SrYRu2Ge2 (#99), on the lattice of SrCaRu2Ge2 / r2SCAN / DOS near EF (about ±0.2 eV): 0.622 states/eV per atom / orientationally averaged unscreened plasma frequency: 2.352 eV / intraband plasma frequency ωp (E ∥ ab): 2.451 eV / Drude plasma energy ħω_p along the c axis: 2.138 eV / orientationally averaged ρλ figure of merit: 24.60 10⁻¹⁶ Ω m² / (ρλ)_ab: 22.70 10⁻¹⁶ Ω m²
YZr2N3 (#139), -1% biaxial strain in the (001) plane / PBEsol / DOS near EF (about ±0.2 eV): 0.259 states/eV per atom / energy relative to the unstrained structure: 4.535 meV atom⁻¹ / half-trace of the in-plane stress tensor (compression negative): -5.914 GPa